the Mn-Co-Al compound MnCo2Al3 (P4/mmm, #123) was studied in HSE, where its magnetic moment equals 0.8 μB/atom.

ordered LaAl0.25In0.75O (I4mm, #107) was studied in N12, where its formation energy equals -2.0 eV/atom.

A (11-20) slab of strontium nickel fluoride (SrNiF6) (R-3m, #166) (3.6 Å film) was studied in HSE, where its electron affinity equals 6.3 eV.

Within GGA-PBEsol, a (100) slab of La-Ag-Sn compound La4Ag3Sn (I4/mmm, #139) (8.1 Å film) is found to have a work function of 3.2 eV.

The (010) surface of Y2RhSi2 (C2/m) (4.2 Å film) was studied in GGA-PBEsol, where its work function equals 3.4 eV.

Within HISS+SOC, the (101) surface of Sr5O4 (I4/m) (8.8 Å film) is found to have a work function of 2.8 eV.

Within HSE, a neutral iron-on-silicon antisite (site 2 of 4) in lanthanum ruthenium iron silicide (La2RuFeSi4) (Amm2, #38) (32-atom cell, from the pure elements) (remark: doubtful: it includes the strain energy of another functional's geometry) is found to have a formation energy of 0.2 eV.

Pt3Sn4 (R-3m) was studied in r²SCAN, where its lattice constant a equals 4.297 Å and its lattice constant c equals 27.92 Å.

sodium thorium phosphide (Na2ThP2) (P-3m1, #164) was studied in SevenNet-0 (machine-learned potential) (remark: without LO-TO splitting), where its highest zone-center phonon equals 243 cm-1.

CaAu5Ge2 (Immm) was studied in SevenNet-0 (machine-learned potential), where its volume equals 20 Å³/atom.

A (010) slab of calcium platinum phosphide (Ca2PtP) (Amm2, #38) (6.4 Å film) was studied in HSE (remark: doubtful: it includes the strain energy of another functional's geometry), where its surface energy equals 0.9 J/m2.

Within SevenNet-l3i5 (machine-learned potential), a (001) slab of Ru-Co-Ni compound RuCo2Ni2 (C2/m, #12) (10.6 Å film) is found to have a surface energy of 3.0 J/m2.

Within GGA-PBEsol, a (001) slab of Ru-Ir-Co compound Ru5Ir6Co (Immm, #71) (11.3 Å film) is found to have a surface energy of 3.5 J/m2.

A neutral vacant aluminum site (next to 6 Al, 6 Cu and 2 Ni) in Ni-Cu-Al compound NiCu5Al6 (Cmmm, #65) (36-atom cell) was studied in HSE, where its density of states within about 0.4 eV of the Fermi level equals 0.171 states/eV per atom.

Within GGA-PBEsol, a niobium atom occupying a titanium lattice site in Ti-Ga-Al compound TiGaAl (I4_1/amd, #141) (1 in 8) is found to have a density of states within about 0.4 eV of the Fermi level of 0.461 states/eV per atom.

In4Al4S7I (P1, #1) (close pair) was studied in r²SCAN (remark: doubtful: it includes the strain energy of another functional's geometry), where its interaction energy of the pair (negative for attraction) equals 0.442 eV.

Within GGA-PBEsol, a (100) film of Pt4Ni4Ga (about 8 Å thick (on the ordered crystal's own axes), with Fe for the outermost Ni) is found to have a work function of 4.6 eV.

Within r²SCAN, a neutral vacant bromine site (site 1 of 2) in Cs4HBr3 (Cmmm, #65) (32-atom cell, from the pure elements) is found to have a formation energy of 4.4 eV.

nickel platinum silicide (NiPt3Si8) (Pm-3m, #221) was studied in r²SCAN, where its bulk modulus equals 160 GPa.

Within r2SCAN+SOC, the (10-10) surface of Ca3PdIn3Ge2 (P-62m) (6.3 Å film) is found to have a computed band gap of 0.0 eV.

Within HSE, a (11-20) slab of actinium copper fluoride (AcCuF6) (R-3m, #166) (10.7 Å film) is found to have a surface energy of 0.3 J/m2.

Within GGA-PBEsol, the (100) surface of Zr2ZnIn (I4/mmm) (6.5 Å film) is found to have a work function of 3.8 eV.

Within HSE, an oxygen atom occupying a carbon lattice site (site 3 of 4) in 8H-carborundum (12.5% O) is found to have a computed widest gap near the Fermi level of 0.704 eV and a computed gap between filled and empty levels of 0.469 eV. In the lab, undoped SiC (8H, P63mc) shows a band gap of 2.86 eV (indirect, exciton gap).

Within r2SCAN+D4, the (110) surface of LaCu2F6 (C2/m) (7.4 Å film) is found to have an ionization potential of 5.1 eV.